{"formula": "melt-quenched amorphous InGaZnO4 (quench rate 3 K/ps)", "case": "O atom (bonded to 3 In and 1 Zn; 2.91 Å from the defect) at interstitial H (charge -1; as H on metal; nearest metals In at 1.9 Å, Zn at 1.9 Å, Zn at 2.5 Å, In at 3.2 Å and In at 3.3 Å)", "xc": "HSE06 on r2SCAN geometries", "remark": "such values missed their lab check; a learned potential made the glass; usually not the lowest form at this charge; includes a lasting rearrangement of the glass; the sign means little, as η is near 1", "nuclear quadrupole coupling constant C_Q of ¹⁷O [MHz]": 2.54}
{"formula": "a-In–Ga–Zn–O with cation ratio In:Ga:Zn = 2:2:1", "case": "O atom (bonded to 2 In and 1 Zn; 3.06 Å from the defect) at interstitial H (charge +1; as a hydroxyl; nearest metals Ga at 2.4 Å, Zn at 2.6 Å, In at 2.7 Å, Ga at 2.8 Å and In at 2.9 Å)", "xc": "r2SCAN meta-GGA", "remark": "such values missed their lab check; a learned potential made the glass", "nuclear quadrupole coupling constant C_Q of ¹⁷O [MHz]": 3.29, "quadrupolar asymmetry": 0.75}
{"formula": "a-InZnO (In:Zn = 1:1)", "case": "O atom (bonded to 2 In and 2 Zn; 3.87 Å from the defect) at an O vacancy holding two H (charge +2; as one H on metal and a hydroxyl; the missing O was bonded to 2 In and 1 Zn; nearest metals Zn at 1.9 Å, In at 2.0 Å, In at 2.3 Å, In at 3.2 Å and In at 3.4 Å)", "xc": "HSE06 on r2SCAN geometries", "remark": "such values missed their lab check; a learned potential made the glass", "nuclear quadrupole coupling constant C_Q of ¹⁷O [MHz]": 2.83}
{"formula": "amorphous In-Ga-Zn oxide (In:Ga:Zn = 3:1:2)", "case": "O atom (bonded to 1 In, 2 Ga and 1 Zn; 3.18 Å from the defect) at an O vacancy holding one H (charge +1; as H on metal; the missing O was bonded to 2 In, 1 Ga and 1 Zn; nearest metals Zn at 1.8 Å, In at 2.0 Å, In at 2.1 Å, Ga at 2.8 Å and Ga at 3.5 Å)", "xc": "HSE06 on r2SCAN geometries", "remark": "such values missed their lab check; a learned potential made the glass; the sign means little, as η is near 1", "nuclear quadrupole coupling constant C_Q of ¹⁷O [MHz]": 3.92}
{"formula": "amorphous In-Ga-Zn oxide (In:Ga:Zn = 1:1:4)", "case": "O atom (bonded to 1 Ga and 3 Zn; 3.09 Å from the defect) at an O vacancy (charge +2; the missing O was bonded to 1 In, 1 Ga and 2 Zn; nearest metals Ga at 2.0 Å, Zn at 2.1 Å, Zn at 2.6 Å, In at 2.7 Å and Zn at 3.2 Å)", "xc": "HSE06 on r2SCAN geometries", "remark": "such values missed their lab check; a learned potential made the glass; includes a lasting rearrangement of the glass", "nuclear quadrupole coupling constant C_Q of ¹⁷O [MHz]": -2.74}